When the reaction O-H* + NiCp2 → O-Ni(C5H5)* + CpH (first ligand exchange) on α-Al2O3(0001), hydroxylated, 15.3 bridging OH groups/nm² (in-plane supercell area 1.37 nm²) is calculated with transition-state theory on HSE06-D3(BJ)//r²SCAN+rVV10 (remark: r2SCAN+rVV10 missed its lab check on barriers), the log10 of the rate coefficient in s⁻¹ for crossing the barrier out of the adsorbed state at 100 °C is -10.5, the log10 of the rate coefficient in s⁻¹ for crossing the barrier out of the adsorbed state at 200 °C is -5.5, the log10 of the rate coefficient in s⁻¹ for crossing the barrier out of the adsorbed state at 300 °C is -2.2 and the log10 of the rate coefficient in s⁻¹ for crossing the barrier out of the adsorbed state at 400 °C is 0.1.

We ran transition-state theory on RPBE//r²SCAN+rVV10 on the reaction Al-O-H* + ZrCl4 → Al-O-ZrCl3* + HCl (next cycle's ligand exchange; following O-H* + AlMe3 → O-AlMe2* + CH4 and then O-AlMe2* + H2O → O-AlMe(OH)* + CH4 and then O-AlMe(OH)* + H2O → O-Al(OH)2* + CH4; the grafted Al is bonded to one O and one OH of the surface) on α-cristobalite SiO2(101) with a single-silanol density of 4.9 nm⁻² (A_cell = 1.63 nm²) (remark: r2SCAN+rVV10 missed its lab check on barriers; the starting surface has a lower form) and found that its common logarithm of the rate coefficient in s⁻¹ for reaction from the adsorbed state at T = 100 °C is 3.3, its common logarithm of the rate coefficient in s⁻¹ for reaction from the adsorbed state at T = 200 °C is 5.4, its common logarithm of the rate coefficient in s⁻¹ for reaction from the adsorbed state at T = 300 °C is 6.7 and its common logarithm of the rate coefficient in s⁻¹ for reaction from the adsorbed state at T = 400 °C is 7.6.